- monoclinic zirconia, complex of a silicon-on-zirconium substitution and a silicon-on-zirconium substitution, charge -1, spin 1/2, about C1 symmetry, nucleus: Zr with 7 O at 2.07 to 2.26 Å, 3.37 Å from the atom with the most spin: HSE06 hybrid DFT (remark: hardly checked against measurements for such a metal; this charge is never the stable one; much of the isotropic part may be the PAW potential's error; the isotropic part is numerically unsure by about 3 MHz; the orbital term is left out, and may be large; the isotropic part lacks core polarization) ⁹¹Zr hyperfine interaction tensor eigenvalue closest to zero 9.63 MHz, A(⁹¹Zr) principal value (middle in magnitude) 22.8 MHz, ⁹¹Zr principal hyperfine coupling constant of largest magnitude 25.8 MHz